DFT results

r²SCAN ΔSCF predicts that an In atom (with a share of the trapped electrons; neighbours O at 2.21, 2.26, 2.39, 2.40 and 2.40 Å; nearest metal Ga at 3.07 Å; 1.78 Å from the defect) at an O vacancy (charge 0; the missing O was bonded to 3 In and 1 Zn; nearest metals Zn at 1.7 Å, In at 1.8 Å, In at 2.6 Å, In at 3.1 Å and In at 3.3 Å) in non-crystalline InGaZnO4 formed by cooling at 3 kelvin per picosecond (remark: not checked against measurements; a learned potential made the glass) has a core-level In 3d binding-energy shift (relative to its element's mean in the defect-free film) of -0.65 eV.